Calculated properties

We ran r2SCAN-D4//ωB97X-D3(BJ) on the dipolar dissociation (DD) channel e⁻ + TiF(OH)3 → F⁻ + [Ti(OH)3]⁺ + e⁻ (gas phase) (remark: not checked against measurements) and found that its thermochemical threshold energy at 0 K is 9.90 eV. We ran HSE06 on r2SCAN+rVV10 geometries on a 180° ferroelectric domain wall lying in the (21-30) plane of wurtzite Ga0.500Sc0.500N (IDB* model, kink interval 2½ cells, step mechanism: kink motion, random configurations: 1, sites: 216) (remark: not checked against measurements) and found that its wall energy is 185 mJ/m². When the reactant complex of the gas-phase reaction HfCpCl3 + SiF(OH)(OSiH3)2 → Hf(OSiF(OSiH3)2)CpCl2 + HCl (singlet; second reactant: a molecular model of a silanol beside a fluoride; surface modeled: silica) is calculated with ωB97X-D3(BJ), the entropy at 298 K and 1 bar relative to the separated reactants is -233.1 J/(mol K) and the total Hirshfeld charge on the first reactant's atoms is -0.04 e. When the gas-phase reaction Si3H8 → SiH3SiHSiH3 + H is calculated with RPBE//PBE0-D3(BJ) (remark: not checked against measurements), the reaction enthalpy at 298 K is 332.3 kJ/mol. We ran r2SCAN+rVV10 on an unsupported (111) nanosheet comprising 5 cationic layers of orthorhombic Pbcn-HfO2 (indices for (a, b, c) = (4.9, 5.7, 5.2) Å, 2 H2O(ads) per 48 Å² on each side) (remark: not checked against measurements; sensitive to the arrangement of H; the k-mesh can miss a band edge) and found that its ionisation energy (mean of both faces) is 7.57 eV, its electron affinity (mean of both faces) is 2.35 eV and its calculated band gap (counting any surface states) is 5.22 eV. When tantalum-doped 2H-WSe2 (P63/mmc) at a doping concentration of 2.0×10²¹ cm⁻³ (12.5% of W sites) (layered bulk crystal, periodic neutral dopants, pristine r2SCAN+rVV10 cell, no SOC) is calculated with LAK on r2SCAN+rVV10 geometries (remark: not checked against measurements), the energy of the conduction valley at 0.25 of the way from K to H relative to the band edge (undoped host) is 0.263 eV, the change on doping in the energy of the conduction valley at 0.25 of the way from K to H relative to the band edge is 0.044 eV, the depth of the valence valley at K below the valence band edge (undoped host) is 0.223 eV and the change on doping in the depth of the valence valley at K below the valence band edge is 0.067 eV. We ran CCSD(T)//ωB97X-D3(BJ) on the gas-phase DEA reaction TeF3 + e⁻ → TeF2 + F⁻ (remark: not checked against measurements) and found that its thermochemical threshold energy at 0 K is -0.11 eV. When an isolated pair of neutral Zn and Pd atoms (lowest electronic state found, relative to the separate atoms) is calculated with scalar-relativistic LDA (remark: not checked against measurements), the interaction energy (1.3 Å apart) is 34.91 eV, the interaction energy (1.4 Å apart) is 20.98 eV, the interaction energy (1.5 Å apart) is 12.13 eV, the interaction energy (1.6 Å apart) is 6.522 eV, the interaction energy (1.8 Å apart) is 0.802 eV and the interaction energy (2 Å apart) is -1.265 eV. We ran a mean-field microkinetic model on rev-vdW-DF2 (worse than guessing on published processes) on thermal ALD of TaN on N-terminated ε-TaN(10-11) from TaCl5, then N2H4 (doses: 10 Pa for 2 s then 100 Pa for 10 s, with 5 s purges) (remark: this model missed its lab check; the model lacks some of a nitride's states, so a lack of growth may be false; by-products leave only because the model's crowding weakens their binding; a dose's limit may be the assumed depth at some temperatures) and found that its lowest temperature of the ALD window (scanned from 50 to 400 °C) is 300 °C and its highest temperature of the ALD window (scanned from 50 to 400 °C) is 400 °C. We ran transition-state theory on rev-vdW-DF2//r2SCAN+rVV10 on MoO2Cl2 adsorbed on a full inhibitor layer of 1,3-diisopropylimidazol-2-ylidene (bound by IiPr + H* → C9H17N2*; 0.7 per nm²) on amorphous SiO2 surface with an OH density of 4.1 nm⁻² (lateral cell area 1.45 nm², under 10 Pa of gas) (remark: not checked against measurements; one patch of a glass that a learned potential made; the slab has a lower form; with estimated vibrations) and found that its log10 of the equilibrium fractional coverage by the intact molecule, ignoring reactions (400 °C) is -4.5. When SiHCl3 adsorbed on Rh(211) is calculated with r2SCAN+rVV10//rev-vdW-DF2 (remark: the same calculation in rev-vdW-DF2 missed its lab check; some starts fell apart, so it may be short-lived; the slab's lower magnetic state isn't used), the adsorption energy (negative if bound) is -1.15 eV and the formation energy (against HCl(g), SiH4(g) and H2(g)) is -3.69 eV. We ran r2SCAN+rVV10 on a shorted capacitor of monoclinic (P21/c) ZrO2 (001) between Si-ended CoSi2(001) electrodes (8 cation planes thick, clamped to the polar phase's lattice, twofold axis a along the polar phase's long axis, fluorite-type CoSi2 strained to fit the film, abrupt single-domain model) (remark: not checked against measurements) and found that its out-of-plane electric field in the film (magnitude) is 0.0 MV/cm. We ran PBEsol with a finer k-mesh on r2SCAN+rVV10 geometries on an MFM capacitor at 0 V (ferroelectric: Pca21 Hf0.5Zr0.5O2 (111), both electrodes: Ir (111)) (6 cation layers thick, ordered alloy, fcc Ir strained to match the film, abrupt interfaces, single domain, polarization relative to cubic fluorite) (remark: the same calculation in HSE06 missed its lab check) and found that its electron barrier (interface that the polarization points away from) is 1.84 eV, its electron barrier (interface that the polarization points toward) is 1.97 eV, its hole barrier (interface that the polarization points away from) is 2.16 eV and its hole barrier (interface that the polarization points toward) is 2.03 eV. When aqueous [Zn(C4H5NO4)(H2O)3] (octahedral, singlet, ligand bound by 1 amine N and 2 carboxyl O; ligand, in any protonation state: iminodiacetate) is calculated with ωB97M-V/SMD//B3LYP-D4 with no outer waters, the HOMO energy is -9.648 eV, the LUMO energy (may be a diffuse state) is 0.440 eV, the continuum solvation energy is -299.9 kJ/mol and the dipole moment is 23.89 D. When the gas-phase dissociative ionization e⁻ + Si(NH2)(NMe2)2 → Si(NMe2)2⁺ + NH2 + 2 e⁻ is calculated with ωB97M-V//ωB97X-D3(BJ) (remark: not checked against measurements), the thermochemical threshold energy at 0 K is 9.95 eV. When an O atom (bonded to 3 In and 1 Ga; 3.97 Å from the defect) at an O vacancy holding one H (charge -1; as H on metal; the missing O was bonded to 1 In and 2 Ga; nearest metals Ga at 1.9 Å, In at 2.0 Å, Ga at 2.4 Å, Ga at 3.4 Å and Ga at 3.6 Å) in amorphous indium gallium oxide with an atomic In:Ga ratio of 1:5 is calculated with DFT (r2SCAN) (remark: such values missed their lab check; a learned potential made the glass; metals trap two of the electrons, and in HSE06 such forms are almost never as stable as charge +1), the quadrupole coupling C_Q of ¹⁷O is 2.32 MHz and the field-gradient asymmetry η is 0.63. When an O atom (bonded to 3 Al at 1.74 to 1.87 Å; 3.6 Å from the defect's centre; 2.9 Å into the amorphous Al2O3 from the interface at the Ga face (0001) of GaN) at an O vacancy (charge +2; 2.7 Å into the amorphous Al2O3 from the interface at the Ga face (0001) of GaN) in a stack of Al2O3/GaN(0001) stack is calculated with PBEsol ΔSCF on HSE06 geometries (remark: atoms' shifts narrowly missed their lab check; one small model of the interface; the glass has partly ordered; includes a wider rearrangement of the stack; atoms move off their sites), the core-level O 1s binding-energy shift (relative to the same atom without the defect) is 1.10 eV, the initial-state part of the O 1s shift (relative to the same atom without the defect) is 1.14 eV and the final-state (screening) part of the O 1s shift (relative to the same atom without the defect) is -0.04 eV. We ran ωB97M-V//r2SCAN+rVV10 on the reaction Ge2H6(g) + Cl* → GeH3* + GeH3Cl(g) (exchange with a surface group; the two bonds swap partners) at a surface Ge atom next to Ge on Si(001)-2x1:Cl (surface supercell of 2.36 nm²) (remark: not checked against measurements; includes a rearrangement after desorption) and found that its desorption energy of the gaseous product is 0.09 eV. When a magnesium-for-aluminum substitution paired with an oxygen vacancy in α-Al2O3 (space group R-3c, rhombohedral) (most favourable atomic arrangement for each defect charge) is calculated with hybrid DFT (HSE06) (remark: not checked against measurements), the relaxation volume (charge +1, Fermi level at the valence band top) is 5.6 Å³, the relaxation volume (charge +1, Fermi level at the conduction band bottom) is 13.8 Å³, the slope of the formation energy with tensile biaxial strain in the (001) plane (charge +1, Fermi level at the valence band top) is -73 meV/%, the slope of the formation energy with tensile strain under uniaxial stress along [100] (charge +1, Fermi level at the valence band top, minimum over orientations) is -52 meV/% and the slope of the formation energy with tensile strain under uniaxial stress along [100] (charge +1, Fermi level at the valence band top, maximum over orientations) is 14 meV/%. We ran r2SCAN+rVV10 on polar orthorhombic (Pca21) HfO2 with Si on 6.25% of the cation sites and uncompensated vacancies on 3.12% of the O sites (stress-free, one quasi-random Hf30Si2O62 cell, uniform polarization reversal with oxygen crossing the cation planes, through Pbcm) (remark: not checked against measurements) and found that its switching barrier is 192.5 meV per formula unit, its energy of the reversed state relative to the start, with the dopants left in place is 32.3 meV per formula unit and its spontaneous polarization (half the charge switched along c) is 77.7 μC/cm². When the splitting of surface-bound IrF into adsorbed iridium and fluorine atoms on Ir(111) is calculated with optB88-vdW//rev-vdW-DF2 (remark: the same calculation in rev-vdW-DF2 missed its lab check; the top lies below the separated reactants or products), the activation barrier from the adsorbed reactant is 1.29 eV. We ran hybrid DFT (HSE06) on a hafnium-for-yttrium substitution in rhombohedral YOF (remark: spin-orbit coupling matters here, and is left out; less sure for a partly filled d or f shell; a charge may not be stable; the carriers may be the host's own; the host's gap may be too narrow; this method missed its lab check) and found that its transition level above valence band (0/-1) is 6.08 eV and its transition level below conduction band (0/-1) is 0.55 eV. When a Si dangling bond (backed by three Si, a centre of the Pb family) near the interface of SiO2 on Si0.75Ge0.25(110) pseudomorphic to Si (0.7 Å into the Si0.75Ge0.25 from interface 2, total charge +1, reaction: Si-H → bare Si + H in a nearby bond) is calculated with r2SCAN + transition-state theory with a kT/h prefactor (remark: one path at one site in one model; an end point may not be fully relaxed; the same calculation in HSE06 missed its lab check), the log10 of the zero-point-corrected reverse rate per second (at 125 °C) is 6.0 and the log10 of the zero-point-corrected reverse rate per second (at 400 °C) is 9.0. We ran r2SCAN on r2SCAN+rVV10 geometries on an O atom (bonded to C, and to 2 Mo of the surface) of intact adsorbed HCOOH on clean Mo(110) (θ = 0.89 nm⁻²) and found that its Bader charge of O (ground state) is -1.17 e, its Bader charge of O (with the core hole, counting its charge) is -0.76 e and its adsorbate's gain of Bader electrons with the core hole (which overstates the charge transfer) is 0.60.